{"compound": "AuGaSSe", "space_group": "Cm", "method": "PBE+D3(BJ)", "mean bond length between the Au site and its 4 nearest neighbours [angstrom]": 2.450}
{"compound": "ordered AuInSe₀.₅S₁.₅", "space_group": "C2", "method": "r²SCAN", "mean bond length between the Au site and its 4 nearest neighbours [angstrom]": 2.709}